Calculated properties

compound & system & functional & remark & energy change on moving the solute from a substitutional site in bulk Al to the segregation site [eV] \\
\hline
Mg solute in the Σ19 (331)/[1-10] symmetrical tilt grain boundary of fcc Al & replacing the least crowded aluminum atom, one solute atom for every 0.87 nm² & r²SCAN & this method missed its lab check & -0.26 \\